We ran HSE06 on the F_O defect in melt-quenched amorphous InGaZnO₄ (quench rate: 270 K/ps) (site: O, original bond lengths: O–Zn 1.87 and 1.98 Å, O–In 2.08 and 2.22 Å) (remark: a learned potential made the glass; not checked against measurements; one site in one model; one of its charges may have a lower form; includes a lasting rearrangement of the glass) and found that its transition level ε(+/-) measured down from the CBM is -0.99 eV.
When H interstitial in amorphous In-Si-Zn-O (In:Si:Zn = 3:1:2) (structure 5, 145 atoms per cell) is calculated with HISS (remark: a learned potential made the glass; not checked against measurements), the charge transition level ε(+1/-1) below the CBM using the lowest-energy site of each charge state (-1 state restricted to the hydride) is -0.43 eV and the E_c − E(+1/-1), lowest-energy site for each charge state is -0.06 eV.
We ran DD-PBE0 on self-trapped holes (a peroxide at charge +2) in amorphous Ga-Zn oxide (Ga:Zn = 1:1) (localized within a few Å of an O site at the valence band maximum, originally coordinated by one Ga (1.85 Å) and two Zn (1.92, 2.04 Å)) (remark: a learned potential made the glass; not checked against measurements, and a related check on crystals missed; one site in one model) and found that its transition level ε(2+/0) measured down from the CBM is 2.59 eV and its transition level ε(2+/0) measured from the VBM is 1.82 eV.
When Be_{Mo} in 2H-MoS₂ (space group P6₃/mmc) is calculated with DD-RSH-CAM, the transition level ε(-/2-) measured down from the CBM is 0.44 eV.
We ran r²SCAN on F on O's site in amorphous Ga-Zn oxide (Ga:Zn = 1:5) (at an O site originally bonded to Zn at 1.82 Å, Zn at 2.05 Å, Zn at 2.12 Å, Zn at 2.18 Å) (remark: a learned potential made the glass; not checked against measurements; one site in one model; one of its charges may have a lower form; in a larger cell the conduction band may take its electrons) and found that its transition level ε(+/-) measured down from the CBM is -0.59 eV.
When one F atom replacing one O atom in amorphous In-Ga oxide (In:Ga atomic ratio 2:1) (4-fold O site, pre-defect In–O distances 2.12/2.15/2.24/2.26 Å) is calculated with HSE06 (relaxed in HSE06) (remark: a learned potential made the glass; not checked against measurements; one site in one model; one of its charges may have a lower form; it settled at another place or with other bonds; includes a lasting rearrangement of the glass), the transition level ε(+/-) measured down from the CBM is -1.31 eV.
We ran HSE06 on F on O's site in amorphous In-Ga-Zn oxide (In:Ga:Zn = 1:4:1) (at an O site originally bonded to Ga at 1.82 Å, Ga at 1.83 Å, Zn at 2.02 Å) (remark: a learned potential made the glass; not checked against measurements; one site in one model; one of its charges may have a lower form; the ion has left its site, so it's more like an interstitial near a neutral vacancy; it settled at another place or with other bonds; includes a lasting rearrangement of the glass) and found that its transition level ε(+/-) measured down from the CBM is -0.52 eV.